Compound; Space group; Functional; Mean interband ε2 from 800 to 2500 nm
ThAg3I2Br6; C2/m; r²SCAN+rVV10; 2.3
NiAuO2; P63/mmc; r²SCAN+U; 6.5